Q: What does PBEsol give for rhombohedral Mg$_{2}$YNbO$_{6}$ (space group R3, #146)?
A: The polycrystalline shear modulus in the Voigt-Reuss-Hill approximation is 73.20 GPa, the aggregate Young's modulus Y (VRH) is 187.3 GPa, the elastic stiffness constant C$_{11}$ is 262.0 GPa, the elastic stiffness constant C$_{12}$ is 115.7 GPa and the elastic stiffness constant C$_{13}$ is 79.95 GPa.

Q: What does PET-OMAD-S (machine-learned potential) give for MgAu6In (space group P-6m2)?
A: The polycrystalline shear modulus in the Voigt-Reuss-Hill approximation is 26.11 GPa, the aggregate Young's modulus Y (VRH) is 73.45 GPa, the elastic stiffness constant C$_{11}$ is 160.9 GPa, the elastic stiffness constant C$_{12}$ is 117.2 GPa, the elastic stiffness constant C$_{13}$ is 113.3 GPa and the elastic stiffness constant C$_{33}$ is 168.5 GPa.

Task: estimate the PET-OMAD-S (machine-learned potential) result for chalcopyrite BeSiN$_{2}$.
Answer: polycrystalline shear modulus in the Voigt-Reuss-Hill approximation 163.1 GPa, aggregate Young's modulus Y (VRH) 393.4 GPa, elastic stiffness constant C$_{11}$ 351.7 GPa, elastic stiffness constant C$_{12}$ 147.7 GPa, elastic stiffness constant C$_{13}$ 156.0 GPa and elastic stiffness constant C$_{33}$ 385.0 GPa

Task: estimate the LDA result for half-Heusler LiAlSi.
Answer: polycrystalline shear modulus in the Voigt-Reuss-Hill approximation 55.91 GPa, aggregate Young's modulus Y (VRH) 131.9 GPa, elastic stiffness constant C$_{11}$ 132.6 GPa, elastic stiffness constant C$_{12}$ 36.79 GPa, elastic stiffness constant C$_{44}$ 61.97 GPa and maximum zone-centre vibrational frequency of the computational cell 411.1 cm⁻¹

Q: What does PET-MAD-S 1.6 (machine-learned potential) give for orthorhombic V$_{4}$WRu (space group Cmmm, #65)?
A: The polycrystalline shear modulus in the Voigt-Reuss-Hill approximation is 69.77 GPa, the aggregate Young's modulus Y (VRH) is 185.3 GPa, the Poisson's ratio ν$_{H}$ in the Hill approximation is 0.328, the polycrystalline P-wave velocity is 5.267 km/s, the isotropic aggregate V$_{S}$ is 2.664 km/s and the Debye characteristic temperature from elastic data is 371.1 K.

Q: What does MACE-MPA-0 (machine-learned potential) give for trigonal YAlN$_{2}$ (space group P3m1, #156)?
A: The polycrystalline shear modulus in the Voigt-Reuss-Hill approximation is 31.01 GPa, the aggregate Young's modulus Y (VRH) is 85.90 GPa, the elastic stiffness constant C$_{11}$ is 175.5 GPa, the elastic stiffness constant C$_{12}$ is 85.25 GPa, the elastic stiffness constant C$_{13}$ is 97.16 GPa and the elastic stiffness constant C$_{33}$ is 221.8 GPa.

Task: estimate the PET-OMat-S (machine-learned potential) result for Re2CoZn (space group P4mm).
Answer: polycrystalline shear modulus in the Voigt-Reuss-Hill approximation 78.36 GPa, aggregate Young's modulus Y (VRH) 209.4 GPa, elastic stiffness constant C$_{11}$ 270.4 GPa, elastic stiffness constant C$_{12}$ 176.7 GPa, elastic stiffness constant C$_{13}$ 194.4 GPa and elastic stiffness constant C$_{33}$ 243.8 GPa

Task: estimate the MACE-MPA-0 (machine-learned potential) result for orthorhombic FeRhPt$_{4}$ (space group Amm2, #38).
Answer: polycrystalline shear modulus in the Voigt-Reuss-Hill approximation 70.78 GPa, aggregate Young's modulus Y (VRH) 192.3 GPa, Poisson's ratio ν$_{H}$ in the Hill approximation 0.359, polycrystalline P-wave velocity 4.298 km/s, isotropic aggregate V$_{S}$ 2.018 km/s and Debye characteristic temperature from elastic data 274.5 K